First-principles data

Calculations on Co-site Mn in cubic NiCoAs (F$\bar{4}$3m) (substituted fraction x = 1/8) with r²SCAN+rVV10 yield an average DOS within approximately ±0.4 eV of the Fermi level of 0.586 states/eV per atom.
With GGA-PBEsol, we obtain for a (10$\bar{1}$0)-oriented surface of trigonal Au$_{2}$V$_{4}$CN (P$\bar{3}$m1) (film thickness 5.0 Å) an average DOS within approximately ±0.2 eV of the Fermi level of 0.876 states/eV per atom, a near-E$_{F}$ spin polarization of 36.65 % and a largest atomic spin magnetic moment of 1.017 μB.
Calculations on neutral antisite Al on the Cu sublattice in tetragonal Al$_{3}$CuRu$_{2}$ (P4/mmm) (24-atom supercell, elemental reference states) with mBEEF (remark: doubtful: it includes the strain energy of another functional's geometry) yield a formation energy E$_{f}$ of 0.5 eV.
With HSE, we obtain for a (110)-oriented surface of tetragonal GaRuZrSc (P4mm) (film thickness 9.2 Å) a calculated VBM–CBM gap of 0.0 eV.